Compound & System & Method & Central atom–ligand distance d(La–C) [Å] & Bond angle ∠(C–La–C) [deg] \\
\hline
gaseous LaEt3⁻ & doublet, anion of: triethyllanthanum & ωB97X-D3(BJ) & 2.542 & 111 \\